First-principles data

Crystal & Space group & System & Method & Remark & Result \\
\hline
cinnabar-type HgTe & - & shear strain of +1.2% between the [11$\bar{2}$0] and [0001] directions & DFT-r2SCAN & - & lowest optical-branch frequency at the BZ center (negative for an imaginary mode) 20.65 1/cm \\
Al-Mo compound AlMo$_{5}$ & Cmmm, orthorhombic & - & PET-OMat-S (machine-learned potential) & without LO-TO splitting & highest optical phonon frequency at Γ 313 1/cm \\